## C₃₄H₂₆Co₂N₈O₁₀ (space group P-1)
r2SCAN+rVV10 results
bandgap pressure coefficient α_P: -136 meV/GPa
theoretical bandgap volume deformation potential α_V: 1.68 eV
theoretical slope of the minimum direct gap vs. ln(V/V_0): 1.68 eV
logarithmic volume derivative of the magnetic moment: 0.00
bulk modulus B: 12.3 GPa

## CsBe₂NpCl₈ (space group R-3)
r2SCAN+rVV10 results
ΔH_f: -2.07 eV/atom

## RbSb₂Se₄ (space group P-1)
r2SCAN+rVV10 results
average electron effective mass: 0.61 mₑ

## YAgCdCl₆ (space group P-31c)
DFT-r2SCAN results
r2SCAN-calculated gap in the absence of spin-orbit effects: 3.33 eV

## K₃NaP₂O₆F₂ (space group P-3m1)
DFT-r2SCAN results
bandgap pressure coefficient α_P: 115 meV/GPa
theoretical bandgap volume deformation potential α_V: -4.33 eV
theoretical slope of the minimum direct gap vs. ln(V/V_0): -4.33 eV
bulk modulus B: 37.8 GPa

## Li₂PaF₆ (space group P-31m)
r2SCAN shifted to the HSE06 gap results
lowest photon energy with direct absorption coefficient α_dir ≥ 1 μm⁻¹: 3.88 eV
theoretical absorption onset relative to the band gap: 0.06 eV
lowest photon energy with direct absorption coefficient α_dir ≥ 10 μm⁻¹: 6.06 eV
optical absorption coefficient for vertical transitions at a wavelength of 589 nm: 0.00 per μm
ideal PCE at 0.5 μm absorber thickness (direct transitions only): 0.1 %

## TbBi (space group Fm-3m)
r2SCAN+rVV10 results
modulus of elasticity in shear: 38.1 GPa
modulus of elasticity in tension: 94.9 GPa
Poisson ratio (ν): 0.24
crystal density: 9.81 g/cc
bulk modulus B: 61.7 GPa
elastic anisotropy (universal index): 1.3

## VBr3 (space group P-1)
r2SCAN+U+rVV10 results
Bader partial charge averaged over V sites: 1.62 e
Bader partial charge averaged over Br sites: -0.54 e

## Y₄PdZn (space group F-43m)
DFT-r2SCAN results
theoretical bandgap energy: 0.00 eV

## PdCu₂ (space group C2/m)
DFT-r2SCAN results
average Bader volume per Pd atom: 15.6 Å^3
average Bader volume per Cu atom: 11.3 Å^3

## La₂Mg₄RhCu (space group Amm2)
DFT-r2SCAN results
La 5d PDOS per atom integrated over occupied states: 2.7
band center ε_5d − E_F of occupied La states: -1.75 eV
La 4f PDOS per atom integrated over occupied states: 0.2
band center ε_4f − E_F of occupied La states: -1.39 eV
Rh 4d PDOS per atom integrated over occupied states: 8.7
band center ε_4d − E_F of occupied Rh states: -2.28 eV

## HfTaNb4 (space group C2/m)
DFT-r2SCAN results
plasma energy: 6.11 eV
root-mean-square Fermi velocity: 4.09 ×10⁵ m/s
ρ_0λ product: 5.79 ×10⁻¹⁶ Ω m²
smallest principal plasma frequency: 5.01 eV
maximum plasma energy ħω_p: 6.94 eV
ρ × λ (best axis): 4.46 ×10⁻¹⁶ Ω m²

## MgTi₃N₄ (space group Cmmm)
DFT-r2SCAN results
K_0: 261 GPa

## Sc₇Rh₂Te₂ (space group Imm2)
DFT-r2SCAN results
rhodium electric field gradient (V_zz): 13.9 ×10²¹ V/m²
(V_xx − V_yy)/V_zz at the Rh site: 0.51

## PtS2O6F2 (space group P-3)
r2SCAN+rVV10 results
ΔH_f: -1.23 eV/atom

## La2RhCu3Sb4 (space group P-4m2)
DFT-r2SCAN results
perceptual lightness L*: 77
a* coordinate in CIELAB color space: 1
CIE 1976 b* coordinate: 3
chroma C*: 3